First-principles data

## the gas-phase dissociative electron attachment e⁻ + Hf(NEt2)4 → Hf(NEt2)3 + NEt2⁻
r2SCAN-D4//ωB97X-D3(BJ) results
remark: not checked against measurements
thermodynamic energy threshold E_thr at 0 K: 3.18 eV

## AlMe3 adsorbed on amorphous SiO2 with 4.1 Si-CH3 per nm², coverage 0.69 per nm², reacted: split into AlC2H6 (on O) and CH3 (on Si), 1 Al-C bond opened
ωB97M-V//r2SCAN+rVV10 results
remark: not checked against measurements; one small patch, and a learned potential made the glass; counts from the monomer, though the vapour can be largely dimers; other products may be lower
energy of reactive adsorption from the gas phase, negative for exothermic adsorption: -2.06 eV

## 4H-silicon carbide (P6_3mc), point defect B_i, most stable configuration of each charge state
DD-r2SCAN results
remark: not checked against measurements
trap level Et − Ev (2+/+): 1.62 eV
dε(+2/+1)/dP, referenced to the VBM: -1 meV/GPa
pressure dependence of the (+2/+1) level depth below EC, d(EC − ET)/dP: 4 meV/GPa

## m-hafnia, V_O–La_Hf, charge +2, spin 1/2, on the O site with 3 Hf at a mean 2.08 Å, about C1 symmetry, nucleus: La with 8 O at 2.22 to 3.26 Å, part of the defect, 3.26 Å from the atom with the most spin
PBEsol on HSE06 geometries results
Voronoi spin population of the atom: -0.003 electrons